Calculated properties

With CAM-B3LYP, we obtain for a neutral Sn-on-S antisite (site 9 of 9) in TiSn4S9Se in P1 (30-atom cell) a theoretical widest gap near the Fermi level of 2.674 eV and a theoretical gap between filled and empty levels of 2.674 eV.
With HSE06, we obtain for In5AlN5As in P3m1 (remark: doubtful: the k-points may have missed a band edge, or a crossing of bands) a theoretical widest gap near the Fermi level of 0.265 eV and a theoretical gap between filled and empty levels of 0.265 eV.
Calculations on ScTaCo2Bi2 in Pmn21 with PBEsol0 yield a theoretical widest gap near the Fermi level of 1.721 eV and a theoretical gap between filled and empty levels of 1.721 eV.
With AM05, we obtain for AuAgC4N4 in P2/c a theoretical widest gap near the Fermi level of 2.728 eV and a theoretical gap between filled and empty levels of 2.728 eV.
With LDA, we obtain for Ba2HfSe4 in P21/m a theoretical widest gap near the Fermi level of 1.772 eV and a theoretical gap between filled and empty levels of 1.772 eV.
Calculations on Zn substituting for In in InAl3P4 in Pc (1 in 4) with GGA-PBEsol yield a theoretical widest gap near the Fermi level of 1.602 eV and a theoretical gap between filled and empty levels of 0.000 eV.
Calculations on Sn3Pt2S8Se2 in P3m1 with TM yield a theoretical widest gap near the Fermi level of 0.543 eV and a theoretical gap between filled and empty levels of 0.543 eV.
With r²SCAN, we obtain for a neutral O vacancy in H6Cu3ZnO6Cl2 in P-3m1 (36-atom cell) a theoretical widest gap near the Fermi level of 1.495 eV and a theoretical gap between filled and empty levels of 0.784 eV.